Simulation summary

AcLaTl2Te3Se [C2/m], Cm order with 42% unlike pairs / r2SCAN meta-GGA / CBM effective mass 0.77 m0
C12H24N2S2 [P-1, #2] / r2SCAN+D3(BJ)-ATM+SOC / CBM effective mass 3.55 m0
Ag5Se2Cl [C2/m, #12], (001) biaxial strain, ε∥ = +2.4%, ε⊥ = 0 / r2SCAN meta-GGA / CBM effective mass 0.23 m0
C6H12N2S4 [P-1, #2], at a pressure of 2 GPa / mTASK / CBM effective mass 0.57 m0
alpha-tetrathiafulvalene (C6H4S4) [P2_1/c, #14] / r2SCAN+D3(BJ) (remark: doubtful) / CBM effective mass 1.30 m0
hexagonal mercury oxide, (10-10) biaxial strain, ε∥ = +1.5%, ε⊥ = 0 / r2SCAN-L / CBM effective mass 1.67 m0
MgGe2Sn2O5 [Cm, #8] / AM05 (remark: doubtful: the cell's symmetry or starting geometry may have kept it from a lower structure) / CBM effective mass 0.48 m0
C18H4Cl4As4S4 [P-1, #2], -1.5% uniaxial deformation along [001] / r2SCAN+D3(BJ) / CBM effective mass 3.06 m0
Ta2MoO8 [Cmm2, #35], [010]–[001] shear strain: +4.5% / DFT (PBEsol) (remark: doubtful: the cells may differ in a second way, such as a distortion that only some of them made, so their differences needn't come from the stated change) / CBM effective mass 0.65 m0
oxide argyrodite Li6PO5Br, biaxially strained by +0.5% in the (001) plane / HSE06 hybrid DFT / CBM effective mass 0.54 m0
cubic perovskite potassium tantalum oxide / r2SCAN meta-GGA / CBM effective mass 0.42 m0; vs observed: electron mass 0.8 m_e (perovskite, density-of-states, Seebeck coefficient)
C22H18B2 [P2_1/c, #14] / vdW-DF2 (remark: doubtful) / CBM effective mass 2.21 m0